First-principles data

According to DFT (LDA), the (100) facet of Ca₃Mg₂Al₇ in C2/m (9.2 Å thick film) (remark: doubtful) has an average DOS within approximately ±0.2 eV of the Fermi level of 0.468 states/eV per atom. According to DFT-r2SCAN, the (110) facet of TiCu₂Ga in Fm3̄m (8.4 Å thick film) has an average DOS within approximately ±0.2 eV of the Fermi level of 0.544 states/eV per atom. According to OFR2, the (100) facet of AgCu₂Al₂ in P4/mbm (10.7 Å thick film) has an average DOS within approximately ±0.2 eV of the Fermi level of 0.237 states/eV per atom. At the DFT (LDA) level, the (101̄1) facet of Hf₃N₂ in R3̄c (9.1 Å thick film) shows an average DOS within approximately ±0.2 eV of the Fermi level of 0.511 states/eV per atom. At the DFT-r2SCAN level, a thin (110)-oriented layer of Ru₃Ir₂NiAl₂ (thickness ≈ 8 Å, indices referred to the ordered cell, Cu substituted for the outermost Al) shows an average DOS within approximately ±0.2 eV of the Fermi level of 0.978 states/eV per atom. At the DFT-PBEsol level, ZrNi₂Si₂ in I4/mmm shows an average DOS within approximately ±0.2 eV of the Fermi level of 0.594 states/eV per atom. At the DFT-PBEsol level, the (110) surface of TaFe4Al3 in P4/mmm (6.2 Å film) shows an average DOS within approximately ±0.2 eV of the Fermi level of 1.078 states/eV per atom, a spin polarization ratio near the Fermi energy of -58.87 % and a largest atomic spin magnetic moment of 1.911 μ_B. According to DFT-PBEsol, TaPt in Cmcm has an average DOS within approximately ±0.2 eV of the Fermi level of 0.918 states/eV per atom and a Fermi-surface average of vF of 3.340 10⁵ m/s.